## ZrGaGe(112) slab in I41/amd, tetragonal
DFT (r2SCAN) results
work function: 4.17 eV

## A15 Mo3Ge(111) slab in Pm-3n, cubic
DFT (r2SCAN) results
work function: 4.14 eV

## IrGa3(201) slab in P42/n, tetragonal
DFT (r2SCAN) results
work function: 4.32 eV

## SrCoAl4(001) slab in Pmma, orthorhombic, nonmagnetic calculation
DFT (r2SCAN) results
work function: 2.40 eV

## CuAuSn(114) slab in I4/mmm, tetragonal
DFT (r2SCAN) results
work function: 4.56 eV

## BaAuSn3(110) slab in I4mm, tetragonal
DFT (r2SCAN) results
work function: 3.51 eV

## CaTi2N3(001) slab in Immm, orthorhombic
DFT (r2SCAN) results
work function: 2.02 eV

## CaNi5 in P6/mmm, (30-31) surface, no spin
DFT (r2SCAN) results
work function: 3.93 eV

## CaMg4Au2(100) slab in P42/mnm, tetragonal
DFT (r2SCAN) results
work function: 3.18 eV

## NaIrO3 in Cmcm, (010) surface
r2SCAN+rVV10 results
work function: 2.29 eV

## CeTmRu(011) slab in Pnma, orthorhombic
DFT (r2SCAN) results
work function: 2.61 eV

## PtBiSb in P213, (110) surface
DFT (r2SCAN) results
work function: 4.42 eV

## NbFeP(101) slab in Pnma, orthorhombic, nonmagnetic calculation
DFT (r2SCAN) results
work function: 3.90 eV

## NaHf3N4(001) slab in C2/m, monoclinic
DFT (r2SCAN) results
work function: 1.96 eV

## CaZr2N3 in Pnma, (102) surface
DFT (r2SCAN) results
work function: 1.88 eV

## Sr2Rh2Sb in C2/c, (110) surface
DFT (r2SCAN) results
work function: 2.34 eV

## TaIrSi(112) slab in Pnma, orthorhombic
DFT (r2SCAN) results
work function: 4.71 eV

## Nb7P4 in C2/m, (10-1) surface
DFT (r2SCAN) results
work function: 4.17 eV

## LiNiSb2(10-11) slab in P-3m1, trigonal, nonmagnetic calculation
DFT (r2SCAN) results
work function: 4.01 eV

## Zr5Ge4(21-32) slab in P63/mcm, hexagonal
DFT (r2SCAN) results
work function: 3.73 eV

## Fe2Rh5Si in Pbam, (100) surface
DFT (r2SCAN) results
work function: 4.35 eV

## WAl5(11-22) slab in P6322, hexagonal
DFT (r2SCAN) results
work function: 4.34 eV

## Zr5TaSi4 in P4/m, (110) surface
DFT (r2SCAN) results
work function: 4.00 eV

## hafnium silicon telluride(001) slab in P4/nmm, tetragonal
r2SCAN+D4 results
work function: 4.77 eV